Within PET-OMat-S (machine-learned potential), K3TaV2O9 (P4/mmm) is found to have an atomic volume of 12.1 A^3/atom.